First-principles data

When the 4H-SiC–amorphous TaYO4 interface is calculated with r²SCAN with hybrid band edges (remark: a learned potential made the glass; this method failed a lab check: barrier for electrons), the electron tunneling barrier is 0.308 eV. We ran r²SCAN+rVV10 on a film of tungsten carbide (11-20) on copper(111), coincidence cell 2 and found that its ideal work of separation is 3.53 J m-2, its d_min (film–substrate) is 1.98 Å and its V_CPD is -0.265 eV. We ran r²SCAN+rVV10 with HSE06 band edges on the YNi2(110)/zinc tin antimonide (110) interface (remark: this method failed a lab check: a barrier's change between two metals on one substrate) and found that its Schottky barrier Φn is 0.310 eV and its Schottky barrier Φp is 0.0518 eV. When Fdd2 Sr3As4(010) on I-42m Ag2ZnSnS4(001) is calculated with r²SCAN+rVV10, the ideal work of separation is 0.836 J m-2, the d_min (film–substrate) is 2.45 Å and the interface dipole (ID) is -1.17 eV.